monoclinic Hg₂As₃Br [C2/c, No. 15]
functional: HSE
computed band gap: 1.46 eV

Mn3Co2RhAs3 [Amm2]
functional: r²SCAN
density: 8.14 g/cm³
energy above competing phases: 32 meV/atom
cohesive energy: 4.05 eV/atom
states at Fermi level: 0.36 per eV per atom

Ni2Ir [Cmcm]
functional: r²SCAN
net moment: 0.65 μB/atom

tetragonal AgAlSnTe₄ [I4̄, No. 82]
functional: r²SCAN+rVV10
shear modulus: 15 GPa
Young's modulus: 39 GPa

(111) cubic YBi₃O₆ surface [Ia3̄, No. 206]
functional: r²SCAN
ionization energy: 5.06 eV

(0001) hexagonal Ta₂NbAlB₈ surface [P6/mmm, No. 191]
functional: r²SCAN
work function: 4.72 eV

(100) polar orthorhombic zirconium oxide surface
functional: r²SCAN+rVV10
remark: perhaps lowered by a distortion
surface energy: 1.70 J/m2
lab value: ZrO2 (monoclinic, P21/c): mean surface energy = 3.4 J/m² (surface enthalpy, anhydrous surface, averaged over facets, calorimetry on nanoparticles)

monoclinic Hf₂Ta₂C₃ [C2/m, No. 12], F interstitial defect (Fᵢ)
functional: r²SCAN
binding energy of one added F atom: 2.32 eV
volume that one added F atom takes up: 5.6 Å³
change of the cell's net moment with one F atom added: 0.00 μB

rhombohedral PbSnTe₂ [R3̄m, No. 166]
functional: HSE06 with spin-orbit coupling
computed band gap: 0.06 eV

scandium orthoaluminate perovskite
functional: HSE06 with spin-orbit coupling where it matters, at 300 K
density-of-states mass of the electrons in HSE06: 6.66 mₑ

triclinic In₈Ru(PF₆)₇F₆ [P1̄, No. 2]
functional: r²SCAN
density: 3.71 g/cm³
energy above competing phases: 143 meV/atom
cohesive energy: 3.98 eV/atom

trigonal InSiS₃ [P3̄1m, No. 162]
functional: r²SCAN
computed least direct gap: 2.37 eV
computed band gap with spin-orbit coupling: 1.76 eV

hexagonal LaHg₂ [P6/mmm, No. 191]
functional: r²SCAN+rVV10
largest atomic moment: 0.14 μB
magnetisation: 0.04 T
size of the spin polarisation at Fermi level: 25 %
lead of parallel spins over the best other order: 8 meV per magnetic atom

tetragonal Li₂CeMnO₄ [I4̄m2, No. 119]
functional: r²SCAN+U
volume: 11.4 Å³/atom

CaZn7Te8O32 [C2]
functional: r²SCANh
volume: 11.3 Å³/atom

CdAlAsS [R3m]
functional: r²SCAN
volume: 23.9 Å³/atom